DFT results

At the r2SCAN + harmonic transition-state theory level, an O vacancy near the amorphous SiO$_{2}$/β-Ga$_{2}$O$_{3}$($\bar{2}$01) interface (2.9 Å into the β-Ga2O3 from interface 1, total charge 0, reaction: the O vacancy + H2 → 2 H on its cations) (remark: one path at one site in one model; only H's modes are counted, with one too many at the saddle; no tunnelling; not checked against measurements) shows a forward kinetic isotope effect, k$_{H}$/k$_{D}$, at 125 °C of 1.7, a forward kinetic isotope effect, k$_{H}$/k$_{D}$, at 400 °C of 1.5, a reverse H/D kinetic isotope effect at 125 °C of 1.2 and a reverse H/D kinetic isotope effect at 400 °C of 1.1.

At the HSE06 ΔSCF on r2SCAN+rVV10 geometries level, a surface N atom (bonded to 2 Si, and to Hf of the adsorbate; level with the adsorbate-free surface's top heavy atom) beside reacted Hf(NMe2)4 (split into C6H17HfN3 (on N and Si), H (on N) and C2H6N (on Si)) on bare β-Si3N4(10-10) (coverage 0.76 per nm²) (remark: its lab check passed, but had no case like this; other products may be lower) shows a N 1s binding energy (referenced to the vacuum level of the adsorbate-free surface, calibrated to one measured line) of 402.72 eV and a N 1s binding energy shift relative to the substrate peak of -0.87 eV.

According to hybrid DFT (HSE06), an added O atom (bonded to 4 Ga at 1.98 to 2.22 Å; 1.4 Å into the GaN from the interface at the Ga face (0001) of GaN) at an N vacancy with added O (charge 0; spin moment 1 μB; 1.4 Å into the GaN from the interface at the Ga face (0001) of GaN) in a stack of GaN with SiO$_{2}$ films on its polar faces (remark: one small model of the interface) has a q$_{IAO}$(O) in the ground state of -0.71 e.

According to RPBE//rev-vdW-DF2, OH adsorbed on Ir(111) precovered with 2.9 CH2CHCH2 per nm² (1.03 nm² cell) (remark: the same calculation in rev-vdW-DF2 missed its lab check on clean surfaces) has a formation energy relative to H$_{2}$O(g) and H$_{2}$(g) of 0.72 eV and a ΔE$_{ads}$ relative to the clean surface (positive = weaker adsorption) of 0.05 eV.

At the r2SCAN on HSE06 geometries level, the ($\mathrm{F_{i}}$ + $\mathrm{Cd_{Ga}}$) complex in wurtzite GaN (P6$_{3}$mc) (charge -1, spin 1/2, about C1 symmetry, nucleus: Cd with 4 N at 2.15 to 2.52 Å and 1 F at 2.37 Å, part of the defect, 2.52 Å from the atom with the most spin) shows a local spin population from Voronoi analysis of 0.023 electrons.

At the hybrid DFT (HSE06) level, the ($\mathrm{Li_{Al}}$ + $\mathrm{Ga_{Al}}$) complex in w-AlN (charge -1, spin 1/2, about Cs symmetry, nucleus: N with 4 Al at 1.89 to 1.91 Å, 2.88 Å from the atom with the most spin, mean of 2 alike) shows a l = 1 component of the spin population in the atom's PAW sphere of 0.031 electrons.

According to r2SCAN+rVV10, the etch step (*NH)2(*O)Si(OH) + HF(g) → (*NH)2(*O)SiF + H2O(g) (HF replacing OH) on amorphous Si$_{2}$N$_{2}$O surface bearing 1.7 NH$_{2}$ groups, 3.4 OH groups and 3.4 NH groups per square nanometer (fourfold-coordinated Si, initially 1.62/1.66 Å from its O neighbors and 1.70/1.73 Å from its N neighbors, 1.62 Å bond dissociates, 1.18 nm² simulation cell) (remark: not checked against measurements; one patch of a glass that a learned potential made; one site of one small amorphous model; the surface is metastable, as it has a lower form) has an E$_{ads}$ = E(surface + reactant) − E(surface) − E(reactant) of -0.87 eV.

At the DFT (r2SCAN) level, O_i point defect near the interface of a-Al$_{2}$O$_{3}$ on a-SiO$_{2}$ (0.1 Å into amorphous SiO$_{2}$ from interface 2, bonded to 1 Al + 1 O at charge +1 and to 3 Al at charge -2, E$_{F}$ at the VBM of amorphous Al$_{2}$O$_{3}$, relative to O$_{2}$ molecules) (remark: one site in one model; not converged with the cell's size; not checked against measurements) shows an E^f (q = +1) of 1.64 eV.

According to DFT (r2SCAN), the ($\mathrm{Ti_{Si}}$ + $\mathrm{S_{C}}$) complex in 4H-SiC (P6$_{3}$mc) (lowest-energy configuration for each charge state) (remark: not checked against measurements) has a lowest diagonal component of the elastic dipole tensor in its principal axes, for charge state +1 and a Fermi level at the valence band edge (positive if it swells the crystal) of 7.6 eV, an intermediate principal double-force moment of the defect (elastic dipole, positive = expansive), charge +1, Fermi level at the top of the valence band of 26.7 eV and a largest eigenvalue of the defect force-dipole tensor at charge +1, with the Fermi level at the valence band edge (positive when the defect expands the lattice) of 28.5 eV.

At the hybrid DFT (HSE06) level, $\mathrm{Ru_{In}}$ in zincblende InP (spin magnetic moments of 0 and 1 μB in charge states +1 and 0, respectively) shows a configuration coordinate displacement ΔQ for the +1/0 transition of 2.51 amu^½ Å and a largest atomic displacement between the +1 and 0 charge states of 0.14 angstrom.

According to BEEF-vdW on rev-vdW-DF2 geometries, an ordered monolayer of the phosphonic acid C12H27O3P (R-PO(OH)2 → RPO3H* + H*, R = dodecyl, H* on a surface anion) on bare tetragonal SrTiO3(001), SrO-ended (3.3 × 10¹⁴ molecules/cm², 1 per cell) (remark: not checked against measurements; protons moved, so the layer isn't quite the equation's product; includes a rearrangement of the surface) has a per-molecule reaction energy ΔE$_{r}$ (from the uncoated surface and gaseous reactant, ΔE$_{r}$ < 0 favorable) of -3.79 eV.

According to transition-state theory on RPBE//r2SCAN+rVV10, the reaction N2H4 → NHNH2* + H* (dissociative adsorption) on Ge(100)-p(2×2) with tilted dimers and no adsorbates (lateral cell area of 1.28 nm²) (remark: r2SCAN+rVV10 missed its lab check on barriers) has a log10 of the reaction rate per free site in s⁻¹ from the gas at 1 Torr and 300 °C of -3.4, a log10 of the reaction rate per free site in s⁻¹ from the gas at 1 Torr and 400 °C of -2.7, a log k (base 10, s⁻¹) referenced to the adsorbed state, T = 100 °C of -2.1, a log k (base 10, s⁻¹) referenced to the adsorbed state, T = 200 °C of 0.9, a log k (base 10, s⁻¹) referenced to the adsorbed state, T = 300 °C of 2.9 and a log k (base 10, s⁻¹) referenced to the adsorbed state, T = 400 °C of 4.3.

At the DD-PBE0 on HSE06 geometries level, Tc on Zn's site in wurtzite ZnO (charge +1, spin 2, about Cs symmetry, nucleus: Tc with 5 O at 2.05 to 2.19 Å, part of the defect and with the most spin) shows a local spin population from Voronoi analysis of 3.243 electrons.

At the hybrid DFT (HSE06) level, $\mathrm{Rh_{Sn}}$ in rutile SnO$_{2}$ (charge +1, spin 1, about D2h symmetry, nucleus: Sn with 6 O at 2.05 to 2.13 Å, 3.73 Å from the atom with the most spin, mean of 4 alike) (remark: the isotropic part lacks core polarization) shows an isotropic ¹¹⁹Sn hyperfine coupling constant A$_{iso}$ of 13.7 MHz and an axial component b of the tin-119 hyperfine tensor (A∥ = A$_{iso}$ + 2b) of 0.41 MHz.

At the HSE06 (partly with r2SCAN force constants) + T-matrix level, $\mathrm{Ti_{B}}$ in cubic BAs (F$\bar{4}$3m) (q = -1, 2 unpaired spins, Ti relaxed into an interstitial-vacancy-like geometry) (remark: not checked against measurements; leaves out scattering by the defect's spin or reorientation; from a small supercell, whose images affect the defect strongly) shows a lowest resonant phonon-scattering frequency, sharp or broad, from the scattering phase shifts of 3.1 THz.

According to transition-state theory with Eckart tunneling on ωB97M-V//ωB97X-D3(BJ), the abstraction Si(CH$_{3}$)$_{4}$(g) + CF$_{3}$(g) → Si(CH$_{2}$)(CH$_{3}$)$_{3}$(g) + CHF$_{3}$(g) has a log10(k$_{∞}$/cm³ molecule⁻¹ s⁻¹) at 100 °C of -17.0, a log10(k$_{∞}$/cm³ molecule⁻¹ s⁻¹) at 200 °C of -16.3, a log10(k$_{∞}$/cm³ molecule⁻¹ s⁻¹) at 300 °C of -15.8 and a log10(k$_{∞}$/cm³ molecule⁻¹ s⁻¹) at 400 °C of -15.4.